monoclinic HfO2 (P21/c), Nb on Hf's site next to Sr on Hf's site, charge 0, spin 1/2, about C1 symmetry, nucleus: Sr with 7 O at 2.33 to 2.47 Å, part of the defect, 2.37 Å from the atom with the most spin by r²SCAN on HSE06 geometries (remark: this charge is never the stable one) => net spin on the atom (in its Voronoi cell) 0.017 electrons
4H-carborundum (P6₃mc), defect pair of vanadium incorporated on the Si sublattice and Cl incorporated on the C sublattice, 4H polytype, charge +3, spin 1/2, on the quasi-cubic site of C and the quasi-cubic site of Si, about Cs symmetry, nucleus: C with 4 Si at 1.94 to 2.01 Å and 1 V at 2.22 Å, 2.22 Å from the atom with the most spin by r²SCAN on HSE06 geometries => net spin on the atom (in its Voronoi cell) 0.021 electrons
ordered Hf₀.₅Zr₀.₅O₂ (Pc), defect pair of Ga incorporated on the Hf sublattice and Al incorporated on the Zr sublattice, polar orthorhombic phase, Hf and Zr in alternate (001) planes, charge -1, spin 1/2, about C1 symmetry, nucleus: Hf with 7 O at 2.02 to 2.27 Å, 3.23 Å from the atom with the most spin by r²SCAN on HSE06 geometries (remark: this charge is never the stable one) => net spin on the atom (in its Voronoi cell) -0.002 electrons
α-quartz silicon(IV) oxide (P3₂21), defect pair of Zr incorporated on the Si sublattice and Zr incorporated on the Si sublattice, charge +1, spin 1/2, about C1 symmetry, nucleus: Si with 4 O at 1.61 Å, 4.24 Å from the atom with the most spin by r²SCAN on HSE06 geometries => net spin on the atom (in its Voronoi cell) 0.000 electrons
cubic gallium monophosphide, defect pair of S incorporated on the P sublattice and O incorporated on the P sublattice, charge +1, spin 1/2, about Cs symmetry, nucleus: Ga with 2 P at 2.37 Å and 1 S at 2.46 Å, with the most spin by r²SCAN on HSE06 geometries (remark: this charge is never the stable one) => net spin on the atom (in its Voronoi cell) 0.413 electrons
monoclinic zirconium(IV) oxide (P2₁/c), defect pair of F incorporated on the O sublattice and F incorporated on the O sublattice, charge +1, spin 1/2, on the O site with 3 Zr at a mean 2.09 Å and the O site with 3 Zr at a mean 2.09 Å, about C1 symmetry, nucleus: Zr with 7 O at 2.05 to 2.25 Å, 3.34 Å from the atom with the most spin by DD-PBE0 on HSE06 geometries => net spin on the atom (in its Voronoi cell) 0.032 electrons
hexagonal lanthanum sesquioxide (P3̄m1), defect pair of Zr incorporated on the La sublattice and Al incorporated on the La sublattice, charge 0, spin 1/2, about Cs symmetry, nucleus: La with 7 O at 2.40 to 2.65 Å, 4.01 Å from the atom with the most spin, mean of 2 alike by PBEsol on HSE06 geometries (remark: this charge is never the stable one) => net spin on the atom (in its Voronoi cell) 0.007 electrons
cassiterite (tin(IV) oxide), Rh incorporated on the Sn sublattice, charge +1, spin 1, about D2h symmetry, nucleus: Sn with 6 O at 2.05 to 2.13 Å, 3.73 Å from the atom with the most spin, mean of 4 alike by r²SCAN on HSE06 geometries => net spin on the atom (in its Voronoi cell) -0.001 electrons